DFT results

Calculations on an I_Te center (6-fold site) in a sheet of gadolinium tritelluride (1 of 24 replaced) with r2SCAN meta-GGA (remark: doubtful) yield a spin polarization near EF of 2.08 %.